- low-cristobalite SiO₂(101) (single-silanol coverage: 4.9 nm⁻²), band of the Si-O stretch of OH bonded to Si (mixed with the motion of the slab's own bonds; the higher in wavenumber of 2 such; 2 modes per cell) at the reacting site before the step O-HfCl3* + N2H4 → O-HfCl2(NHNH2)* + HCl (earlier: HfCl4 binds at O-H and loses Cl as HCl), simulation cell of 1.6 nm²: PBEsol mean bond distance of the stretching bonds 1.623 Å